DFT results

Calculations on Mo3Ge2Si4 in C222 (on the lattice of Ta3Ge2Si4) with r2SCAN yield a mean distance to the nearest neighbour of 2.580 Å and a mean distance from the Mo site to its 10 nearest neighbours of 2.725 Å.